Relaxed structures from a DFT study of these cases, among others:
- a bilayer of α-In2Se3-type Al2Te3 (fourfold side down) in AbBcA BcCaB stacking; sites lettered from the bottom, anions in capitals
- a bilayer of α-In2Se3-type Al2Te3 (fourfold side down) in AbBcA CaAbC stacking; sites lettered from the bottom, anions in capitals
- a bilayer of α-In2Se3-type Al2Te3 (fourfold side down) midway between AbBcA BcCaB and AbBcA CaAbC stacking; sites lettered from the bottom, anions in capitals
- a bilayer of α-In2Se3-type Al2Te3 (fourfold side down) in AbBcA AbBcA stacking; sites lettered from the bottom, anions in capitals
- a bilayer of α-In2Se3-type Al2Te3 (fourfold side down) sliding from AbBcA BcCaB to AbBcA CaAbC stacking; sites lettered from the bottom, anions in capitals
- a bilayer of α-In2Se3-type Al2Te3 (fourfold side down) with its upper layer shifted 1/6 of the cell's long diagonal from AbBcA AbBcA stacking; sites lettered from the bottom, anions in capitals
- a bilayer of α-In2Se3-type Al2Te3 (fourfold side down) with its upper layer shifted 5/12 of the cell's long diagonal from AbBcA AbBcA stacking; sites lettered from the bottom, anions in capitals
- a bilayer of α-In2Se3-type Al2Te3 (fourfold side down) with its upper layer shifted 7/12 of the cell's long diagonal from AbBcA AbBcA stacking; sites lettered from the bottom, anions in capitals

They can include metastable forms, forms that only their symmetry keeps from distorting, and reference structures, such as a clean host or a free molecule. Many lattices were held, and may come from another functional.

A free-standing sheet (4 Al and 6 Te atoms), relaxed in r2SCAN+rVV10:
10
Lattice="3.5375 -2.0424 0 3.5375 2.0424 0 0 0 31" pbc="T T F"
Te 0 0 6.493
Al 2.358 0 7.738
Te 2.358 0 10.28
Al 4.717 0 11.972
Te 0 0 13.344
Te 0 0 17.656
Al 2.358 0 18.9
Te 2.358 0 21.444
Al 4.717 0 23.139
Te 0 0 24.51

A free-standing sheet (4 Al and 6 Te atoms), relaxed in r2SCAN+rVV10 with the layers' lateral shift held:
10
Lattice="3.5375 -2.0424 0 3.5375 2.0424 0 0 0 31" pbc="T T F"
Te 0.083 0 6.694
Al 2.44 0 7.938
Te 2.343 0 10.478
Al 4.646 0 12.172
Te 6.995 0 13.544
Te 1.277 0 17.457
Al 3.628 0 18.701
Te 3.513 0 21.242
Al 5.813 0 22.939
Te 1.098 0 24.31

A free-standing sheet (4 Al and 6 Te atoms), relaxed in r2SCAN+rVV10:
10
Lattice="3.5375 -2.0424 0 3.5375 2.0424 0 0 0 31" pbc="T T F"
Te 0 0 6.878
Al 2.358 0 8.123
Te 2.358 0 10.665
Al 4.717 0 12.356
Te 0 0 13.729
Te 2.358 0 17.272
Al 4.717 0 18.515
Te 4.717 0 21.06
Al 0 0 22.753
Te 2.358 0 24.125

A free-standing sheet (4 Al and 6 Te atoms), relaxed in r2SCAN+rVV10 with the layers' lateral shift held:
10
Lattice="3.5375 -2.0424 0 3.5375 2.0424 0 0 0 31" pbc="T T F"
Te 7.034 0 6.844
Al 2.318 0 8.088
Te 2.366 0 10.63
Al 4.751 0 12.322
Te 0.038 0 13.694
Te 2.906 0 17.307
Al 5.268 0 18.549
Te 5.317 0 21.094
Al 0.625 0 22.788
Te 2.982 0 24.16

A free-standing sheet (4 Al and 6 Te atoms), relaxed in r2SCAN+rVV10 with the layers' lateral shift held:
10
Lattice="3.5375 -2.0424 0 3.5375 2.0424 0 0 0 31" pbc="T T F"
Te 7.067 0 6.798
Al 2.35 0 8.043
Te 2.359 0 10.585
Al 4.723 0 12.276
Te 0.009 0 13.648
Te 3.54 0 17.352
Al 5.9 0 18.595
Te 5.894 0 21.14
Al 1.177 0 22.833
Te 3.535 0 24.206

A free-standing sheet (4 Al and 6 Te atoms), relaxed in r2SCAN+rVV10 with the layers' lateral shift held:
10
Lattice="3.5375 -2.0424 0 3.5375 2.0424 0 0 0 31" pbc="T T F"
Te 0.021 0 6.824
Al 2.379 0 8.068
Te 2.354 0 10.611
Al 4.698 0 12.302
Te 7.056 0 13.674
Te 4.164 0 17.326
Al 6.521 0 18.569
Te 6.475 0 21.114
Al 1.737 0 22.808
Te 4.097 0 24.18

A free-standing sheet (4 Al and 6 Te atoms), relaxed in r2SCAN+rVV10:
10
Lattice="3.5375 -2.0424 0 3.5375 2.0424 0 0 0 31" pbc="T T F"
Te 0 0 6.857
Al 2.358 0 8.101
Te 2.358 0 10.644
Al 4.717 0 12.332
Te 0 0 13.705
Te 4.717 0 17.295
Al 0 0 18.537
Te 0 0 21.082
Al 2.358 0 22.775
Te 4.717 0 24.148

A free-standing sheet (4 Al and 6 Te atoms), relaxed in r2SCAN+rVV10 with the layers' lateral shift held:
10
Lattice="3.5375 -2.0424 0 3.5375 2.0424 0 0 0 31" pbc="T T F"
Te 6.994 0 6.692
Al 2.279 0 7.937
Te 2.376 0 10.477
Al 4.786 0 12.17
Te 0.073 0 13.542
Te 5.78 0 17.459
Al 1.07 0 18.703
Te 1.212 0 21.243
Al 3.637 0 22.941
Te 5.989 0 24.312

A free-standing sheet (4 Al and 6 Te atoms), relaxed in rev-vdW-DF2:
10
Lattice="3.5458 -2.0472 0 3.5458 2.0472 0 0 0 32" pbc="T T F"
Te 0 0 6.993
Al 2.364 0 8.261
Te 2.364 0 10.824
Al 4.728 0 12.513
Te 0 0 13.904
Te 0 0 18.096
Al 2.364 0 19.363
Te 2.364 0 21.93
Al 4.728 0 23.621
Te 0 0 25.011

A free-standing sheet (4 Al and 6 Te atoms), relaxed in rev-vdW-DF2 with the layers' lateral shift held:
10
Lattice="3.5458 -2.0472 0 3.5458 2.0472 0 0 0 32" pbc="T T F"
Te 0.115 0 7.212
Al 2.478 0 8.479
Te 2.338 0 11.039
Al 4.633 0 12.731
Te 6.984 0 14.123
Te 1.315 0 17.879
Al 3.67 0 19.146
Te 3.508 0 21.709
Al 5.799 0 23.405
Te 1.073 0 24.795

A free-standing sheet (4 Al and 6 Te atoms), relaxed in rev-vdW-DF2:
10
Lattice="3.5458 -2.0472 0 3.5458 2.0472 0 0 0 32" pbc="T T F"
Te 0 0 7.395
Al 2.364 0 8.662
Te 2.364 0 11.227
Al 4.728 0 12.913
Te 0 0 14.306
Te 2.364 0 17.694
Al 4.728 0 18.96
Te 4.728 0 21.529
Al 0 0 23.219
Te 2.364 0 24.612

A free-standing sheet (4 Al and 6 Te atoms), relaxed in rev-vdW-DF2 with the layers' lateral shift held:
10
Lattice="3.5458 -2.0472 0 3.5458 2.0472 0 0 0 32" pbc="T T F"
Te 7.031 0 7.357
Al 2.304 0 8.625
Te 2.379 0 11.187
Al 4.778 0 12.876
Te 0.056 0 14.268
Te 2.891 0 17.733
Al 5.26 0 18.998
Te 5.338 0 21.566
Al 0.644 0 23.257
Te 3.005 0 24.649

A free-standing sheet (4 Al and 6 Te atoms), relaxed in rev-vdW-DF2 with the layers' lateral shift held:
10
Lattice="3.5458 -2.0472 0 3.5458 2.0472 0 0 0 32" pbc="T T F"
Te 7.078 0 7.303
Al 2.35 0 8.57
Te 2.367 0 11.135
Al 4.738 0 12.821
Te 0.014 0 14.214
Te 3.545 0 17.786
Al 5.911 0 19.052
Te 5.909 0 21.621
Al 1.182 0 23.311
Te 3.546 0 24.703

A free-standing sheet (4 Al and 6 Te atoms), relaxed in rev-vdW-DF2 with the layers' lateral shift held:
10
Lattice="3.5458 -2.0472 0 3.5458 2.0472 0 0 0 32" pbc="T T F"
Te 0.029 0 7.328
Al 2.392 0 8.595
Te 2.356 0 11.159
Al 4.703 0 12.845
Te 7.066 0 14.237
Te 4.186 0 17.762
Al 6.549 0 19.028
Te 6.486 0 21.596
Al 1.731 0 23.287
Te 4.096 0 24.68

A free-standing sheet (4 Al and 6 Te atoms), relaxed in rev-vdW-DF2:
10
Lattice="3.5458 -2.0472 0 3.5458 2.0472 0 0 0 32" pbc="T T F"
Te 0 0 7.357
Al 2.364 0 8.624
Te 2.364 0 11.189
Al 4.728 0 12.873
Te 0 0 14.266
Te 4.728 0 17.733
Al 0 0 18.999
Te 0 0 21.569
Al 2.364 0 23.258
Te 4.728 0 24.651

A free-standing sheet (4 Al and 6 Te atoms), relaxed in rev-vdW-DF2 with the layers' lateral shift held:
10
Lattice="3.5458 -2.0472 0 3.5458 2.0472 0 0 0 32" pbc="T T F"
Te 6.982 0 7.206
Al 2.256 0 8.473
Te 2.394 0 11.034
Al 4.819 0 12.724
Te 0.097 0 14.116
Te 5.75 0 17.887
Al 1.03 0 19.153
Te 1.235 0 21.713
Al 3.679 0 23.41
Te 6.035 0 24.801

A free-standing sheet (4 Al and 6 Te atoms), relaxed in optB86b-vdW:
10
Lattice="3.5416 -2.0448 0 3.5416 2.0448 0 0 0 32" pbc="T T F"
Te 0 0 6.996
Al 2.361 0 8.265
Te 2.361 0 10.828
Al 4.722 0 12.514
Te 0 0 13.907
Te 0 0 18.094
Al 2.361 0 19.362
Te 2.361 0 21.929
Al 4.722 0 23.617
Te 0 0 25.009

A free-standing sheet (4 Al and 6 Te atoms), relaxed in optB86b-vdW with the layers' lateral shift held:
10
Lattice="3.5416 -2.0448 0 3.5416 2.0448 0 0 0 32" pbc="T T F"
Te 0.112 0 7.211
Al 2.472 0 8.48
Te 2.335 0 11.039
Al 4.63 0 12.729
Te 6.978 0 14.121
Te 1.31 0 17.881
Al 3.663 0 19.149
Te 3.503 0 21.711
Al 5.796 0 23.404
Te 1.076 0 24.796

A free-standing sheet (4 Al and 6 Te atoms), relaxed in optB86b-vdW:
10
Lattice="3.5416 -2.0448 0 3.5416 2.0448 0 0 0 32" pbc="T T F"
Te 0 0 7.395
Al 2.361 0 8.663
Te 2.361 0 11.226
Al 4.722 0 12.911
Te 0 0 14.305
Te 2.361 0 17.695
Al 4.722 0 18.963
Te 4.722 0 21.531
Al 0 0 23.219
Te 2.361 0 24.612

A free-standing sheet (4 Al and 6 Te atoms), relaxed in optB86b-vdW with the layers' lateral shift held:
10
Lattice="3.5416 -2.0448 0 3.5416 2.0448 0 0 0 32" pbc="T T F"
Te 7.024 0 7.357
Al 2.302 0 8.626
Te 2.377 0 11.187
Al 4.771 0 12.874
Te 0.054 0 14.267
Te 2.89 0 17.734
Al 5.255 0 19.001
Te 5.331 0 21.568
Al 0.641 0 23.257
Te 3 0 24.65

A free-standing sheet (4 Al and 6 Te atoms), relaxed in optB86b-vdW with the layers' lateral shift held:
10
Lattice="3.5416 -2.0448 0 3.5416 2.0448 0 0 0 32" pbc="T T F"
Te 7.069 0 7.304
Al 2.348 0 8.573
Te 2.364 0 11.136
Al 4.732 0 12.821
Te 0.014 0 14.214
Te 3.541 0 17.786
Al 5.904 0 19.054
Te 5.901 0 21.622
Al 1.181 0 23.309
Te 3.542 0 24.703

A free-standing sheet (4 Al and 6 Te atoms), relaxed in optB86b-vdW with the layers' lateral shift held:
10
Lattice="3.5416 -2.0448 0 3.5416 2.0448 0 0 0 32" pbc="T T F"
Te 0.029 0 7.329
Al 2.389 0 8.598
Te 2.353 0 11.16
Al 4.698 0 12.844
Te 7.058 0 14.238
Te 4.181 0 17.762
Al 6.54 0 19.029
Te 6.478 0 21.596
Al 1.73 0 23.285
Te 4.092 0 24.678

A free-standing sheet (4 Al and 6 Te atoms), relaxed in optB86b-vdW:
10
Lattice="3.5416 -2.0448 0 3.5416 2.0448 0 0 0 32" pbc="T T F"
Te 0 0 7.358
Al 2.361 0 8.627
Te 2.361 0 11.19
Al 4.722 0 12.873
Te 0 0 14.266
Te 4.722 0 17.733
Al 0 0 19
Te 0 0 21.568
Al 2.361 0 23.256
Te 4.722 0 24.65

A free-standing sheet (4 Al and 6 Te atoms), relaxed in optB86b-vdW with the layers' lateral shift held:
10
Lattice="3.5416 -2.0448 0 3.5416 2.0448 0 0 0 32" pbc="T T F"
Te 6.975 0 7.206
Al 2.254 0 8.475
Te 2.392 0 11.034
Al 4.812 0 12.723
Te 0.096 0 14.116
Te 5.745 0 17.887
Al 1.031 0 19.155
Te 1.235 0 21.714
Al 3.672 0 23.409
Te 6.025 0 24.8

A free-standing sheet (4 Al and 6 Te atoms), relaxed in LDA:
10
Lattice="3.4945 -2.0176 0 3.4945 2.0176 0 0 0 31" pbc="T T F"
Te 0 0 6.597
Al 2.33 0 7.853
Te 2.33 0 10.39
Al 4.659 0 12.045
Te 0 0 13.424
Te 0 0 17.575
Al 2.33 0 18.831
Te 2.33 0 21.374
Al 4.659 0 23.031
Te 0 0 24.411

A free-standing sheet (4 Al and 6 Te atoms), relaxed in LDA with the layers' lateral shift held:
10
Lattice="3.4945 -2.0176 0 3.4945 2.0176 0 0 0 31" pbc="T T F"
Te 0.083 0 6.81
Al 2.412 0 8.066
Te 2.307 0 10.602
Al 4.593 0 12.258
Te 6.912 0 13.638
Te 1.259 0 17.362
Al 3.582 0 18.618
Te 3.465 0 21.159
Al 5.748 0 22.819
Te 1.089 0 24.199

A free-standing sheet (4 Al and 6 Te atoms), relaxed in LDA:
10
Lattice="3.4945 -2.0176 0 3.4945 2.0176 0 0 0 31" pbc="T T F"
Te 0 0 7.04
Al 2.33 0 8.296
Te 2.33 0 10.834
Al 4.659 0 12.486
Te 0 0 13.87
Te 2.33 0 17.129
Al 4.659 0 18.386
Te 4.659 0 20.932
Al 0 0 22.588
Te 2.33 0 23.971

A free-standing sheet (4 Al and 6 Te atoms), relaxed in LDA with the layers' lateral shift held:
10
Lattice="3.4945 -2.0176 0 3.4945 2.0176 0 0 0 31" pbc="T T F"
Te 6.932 0 6.999
Al 2.274 0 8.254
Te 2.347 0 10.792
Al 4.704 0 12.445
Te 0.051 0 13.827
Te 2.857 0 17.171
Al 5.192 0 18.428
Te 5.259 0 20.972
Al 0.627 0 22.63
Te 2.955 0 24.012

A free-standing sheet (4 Al and 6 Te atoms), relaxed in LDA with the layers' lateral shift held:
10
Lattice="3.4945 -2.0176 0 3.4945 2.0176 0 0 0 31" pbc="T T F"
Te 6.976 0 6.94
Al 2.317 0 8.196
Te 2.333 0 10.735
Al 4.669 0 12.386
Te 0.013 0 13.768
Te 3.498 0 17.23
Al 5.829 0 18.486
Te 5.821 0 21.032
Al 1.162 0 22.688
Te 3.492 0 24.07

A free-standing sheet (4 Al and 6 Te atoms), relaxed in LDA with the layers' lateral shift held:
10
Lattice="3.4945 -2.0176 0 3.4945 2.0176 0 0 0 31" pbc="T T F"
Te 0.025 0 6.971
Al 2.354 0 8.227
Te 2.322 0 10.766
Al 4.639 0 12.416
Te 6.967 0 13.799
Te 4.124 0 17.199
Al 6.452 0 18.455
Te 6.389 0 21
Al 1.709 0 22.657
Te 4.039 0 24.04

A free-standing sheet (4 Al and 6 Te atoms), relaxed in LDA:
10
Lattice="3.4945 -2.0176 0 3.4945 2.0176 0 0 0 31" pbc="T T F"
Te 0 0 7.002
Al 2.33 0 8.258
Te 2.33 0 10.797
Al 4.659 0 12.446
Te 0 0 13.829
Te 4.659 0 17.168
Al 0 0 18.424
Te 0 0 20.97
Al 2.33 0 22.626
Te 4.659 0 24.009

A free-standing sheet (4 Al and 6 Te atoms), relaxed in LDA with the layers' lateral shift held:
10
Lattice="3.4945 -2.0176 0 3.4945 2.0176 0 0 0 31" pbc="T T F"
Te 6.912 0 6.806
Al 2.254 0 8.062
Te 2.354 0 10.599
Al 4.721 0 12.253
Te 0.068 0 13.634
Te 5.711 0 17.366
Al 1.058 0 18.623
Te 1.205 0 21.162
Al 3.586 0 22.823
Te 5.912 0 24.203

A free-standing sheet (4 Al and 6 Te atoms), relaxed in r2SCAN+rVV10 with the layers' lateral shift held:
10
Lattice="3.5375 -2.0424 0 3.5375 2.0424 0 0 0 31" pbc="T T F"
Te 3.531 1.979 6.752
Al 2.352 -0.063 7.996
Te 2.358 0.012 10.537
Al 4.722 0.054 12.231
Te 3.545 -1.982 13.603
Te 3.543 0.427 17.394
Al 5.902 0.432 18.637
Te 5.892 0.534 21.18
Al 1.175 0.581 22.877
Te 3.534 0.578 24.248
